First-principles data

| Compound | Symmetry | Method | Energy of mixing from MgSb2 and MgAs2 in the Pna21 structure [meV/atom] |
|---|---|---|---|
| ordered MgSb₁.₂₅As₀.₇₅ | P1 | MS2 | 9.760 |